DFT results

Ge2CO6 (C222) by MACE-MPA-0+D3(BJ) (machine-learned potential) -> lowest zone-center optical phonon frequency (negative if imaginary) -175.8 cm⁻¹
indium(II) sulfide, nanosheet, uniaxially strained in-plane by +1.5%, normal to a shortest lattice vector, remaining dimensions unchanged by PBE -> lowest zone-center optical phonon frequency (negative if imaginary) 42.25 cm⁻¹
ordered Zn0.5Cd0.5O (#123), +2.4% biaxial strain parallel to (100) by PBEsol -> lowest zone-center optical phonon frequency (negative if imaginary) -148.5 cm⁻¹
La2CuHfS6 (Fm-3m) by SevenNet-0 (machine-learned potential) -> lowest zone-center optical phonon frequency (negative if imaginary) -163.1 cm⁻¹
K3Cl2I (#187) by MACE-MPA-0 (machine-learned potential) -> lowest zone-center optical phonon frequency (negative if imaginary) 47.82 cm⁻¹
ordered CdS0.5Te0.5 (#186) by PBEsol+D3(BJ) -> lowest zone-center optical phonon frequency (negative if imaginary) 19.50 cm⁻¹
Au5AgSn6 (#164) by SevenNet-0 (machine-learned potential) -> lowest zone-center optical phonon frequency (negative if imaginary) 18.95 cm⁻¹
In2GaPAs2 (#44), +1.5% biaxial strain parallel to (100) by MACE-MPA-0 (machine-learned potential) -> lowest zone-center optical phonon frequency (negative if imaginary) 57.59 cm⁻¹
titanium disulphide (#164) by PBE+D3(BJ) -> lowest zone-center optical phonon frequency (negative if imaginary) 170.6 cm⁻¹
ZrMnC (#119) by PET-OMat-S (machine-learned potential) -> lowest zone-center optical phonon frequency (negative if imaginary) 149.7 cm⁻¹
ordered Mg0.5Hg0.5S (#160), +3% biaxial strain parallel to (0001), zero out-of-plane strain by r2SCAN -> lowest zone-center optical phonon frequency (negative if imaginary) 47.85 cm⁻¹
Mg3SeTe2 (I-4m2) by MACE-MPA-0 (machine-learned potential) -> lowest zone-center optical phonon frequency (negative if imaginary) 48.24 cm⁻¹